Simulation summary

r2SCAN predicts that orthorhombic BaCu2Ga5 (Immm) has a width of hyperbolic range of 0.00 eV and a mean interband ε2 from 800 to 2500 nm of 44.